Computed values

## Zr4NbC5 in I4/m, tetragonal
r²SCAN results
calculated band-gap energy: 0.0 eV

## In2SSe2 in Immm, on the lattice of Sc2SSe2
HSE06 results
calculated band-gap energy: 0.5 eV

## Zn5SeTe4 in I-4m2
CAM-B3LYP results
calculated band-gap energy: 4.4 eV

## MnBSi in P21/m, monoclinic
HISS results
remark: doubtful
calculated band-gap energy: 0.6 eV